DFT results

HSE run on rhombohedral Au1 F6 Rb1 (R3̄m) finished: crystal density = 4.725 g/cc, unit-cell parameter c = 7.740 angstrom
GGA-PBEsol run on hexagonal B4 Sr1 V1 (P6/mmm), on the lattice of SrTiB4 finished: calculated band gap = 0.00 eV
r²SCAN run on tetragonal Cd1 Pb4 Se5 (I4/mmm), +1% biaxial strain in the (110) plane finished: average electron effective mass = 0.22 m_e
PET-MAD-S 1.6 (machine-learned potential) run on LiIn3Sb2Te2 (P-4m2) finished: G_VRH = 15.77 GPa, E_Hill = 40.67 GPa, elastic constant C11 = 63.28 GPa, elastic constant C12 = 14.07 GPa, elastic constant C13 = 24.59 GPa, elastic constant C33 = 39.87 GPa
HISS run on rhombohedral Fe3 Mn3 Pt2 (R3̄m), at 4.5 GPa (remark: not the ground state; doubtful: the cells may be in different spin or electronic states, so their differences needn't come from the stated change) finished: density of states within about 0.2 eV of the Fermi energy = 0.172 states/eV per atom, electron spin polarization in an energy window around E_F = 20.51 %, max. atomic spin moment m_s = 4.131 Bohr magnetons
HSE run on In4Al3Sb7 (R3m), +3% biaxial strain in the (0001) plane, other dimensions held finished: calculated smallest direct gap = 0.510 eV, E(ε) − E(0) = 20.49 meV atom⁻¹, average of the two in-plane principal stresses (tension taken as positive) = 3.146 GPa
B3PW91 run on Ca4TeSF4 (Cmmm), +2.4% uniaxial strain along [010], other dimensions held finished: calculated smallest direct gap = 3.976 eV, median ħω of optical transitions = 7.156 eV
HSE run on cubic Li1 Lu1 Ni1 Pb1 (F4̄3m) finished: calculated band gap = 0.39 eV
r²SCAN run on orthorhombic Ca1 O4 Pb3 (Cmmm) finished: calculated band gap = 0.00 eV
EAM (force field) run on orthorhombic Al1 Cu1 Pt3 Ti1 (Amm2) (remark: doubtful: it relaxed to a cell whose proportions differ from the given one's by over 8%) finished: lowest ω_opt(Γ) (< 0 if imaginary) = -37.21 cm^-1
r²SCAN run on orthorhombic Au1 Fe8 (Immm), spins ferromagnetic finished: magnetic moment per atom = 2.51 μB/atom
BEEF-vdW run on monoclinic Se3 Sn2 Te3 Zn4 (C2/m) finished: formation energy per atom = -0.34 eV/atom
GGA-PBEsol run on tetragonal Mo7 Nb1 (P4/mmm), at 20 GPa finished: density of states within about 0.2 eV of the Fermi energy = 0.519 states/eV per atom
rVV10 run on triclinic C₁₈H₁₆N₂O₄ (P1̄), at 4.5 GPa finished: calculated smallest direct gap = 2.325 eV
HSE06+D3 run on rhombohedral elemental selenium (R3̄), at 3 GPa (remark: doubtful: two programs disagree under rev-vdW-DF2) finished: calculated band gap = 1.92 eV [measured: Se (rhombohedral (Se6 rings), R-3) at ambient pressure: band gap 1.9 eV]
GGA-PBEsol run on orthorhombic Co5 Ir1 Ni1 (Cmmm), +3% biaxial strain in the (100) plane, other dimensions held finished: density of states within about 0.4 eV of the Fermi energy = 1.297 states/eV per atom, electron spin polarization in an energy window around E_F = -41.67 %, max. atomic spin moment m_s = 1.763 Bohr magnetons, E(ε) − E(0) = 30.25 meV atom⁻¹, average of the two in-plane principal stresses (tension taken as positive) = 13.64 GPa
AFQMC run on CBrAs (R3m) finished: E_coh per atom = 2.961 eV/atom
EV93 run on monoclinic C₆H₁₈SSi₂ (C2/c), at 8 GPa finished: average electron effective mass = 0.73 m_e
r²SCAN+rVV10 run on orthorhombic Co5 Pt6 (Immm) finished: density of states within about 0.4 eV of the Fermi energy = 0.839 states/eV per atom, electron spin polarization in an energy window around E_F = -58.44 %, max. atomic spin moment m_s = 2.205 Bohr magnetons
HSE run on Hg2Cd3Te5 (R3m), +1% biaxial strain in the (11-20) plane finished: cell volume per atom = 35.8 Å³ per atom
LDA run on tetragonal Al4 Mo3 (I4/mmm) (remark: doubtful: it includes the strain energy of another functional's geometry) finished: formation energy per atom = -0.18 eV/atom
GGA-PBEsol run on rhombohedral Al4 B1 P5 (R3m) (remark: without LO-TO splitting) finished: highest phonon wavenumber at q = 0 (without LO–TO splitting) = 704 cm^-1
GGA-PBEsol run on Sc4RhCu2Ga (R-3m) finished: formation energy per atom = -0.56 eV/atom
r²SCAN run on tetragonal MnTe (manganese monotelluride) (I4/m) finished: density of states within about 0.2 eV of the Fermi energy = 0.322 states/eV per atom, electron spin polarization in an energy window around E_F = 80.24 %, max. atomic spin moment m_s = 4.405 Bohr magnetons [measured: MnTe (NiAs type, P63/mmc): ordered moment 5 μB (for Mn)]